Calculated properties

## ordered Ge₀.₂₅Si₀.₇₅ (P2/m), neutral V_Si defect (next to 4 Si), 32-atom supercell, Ge-rich conditions
PBE results
E_form: 3.48 eV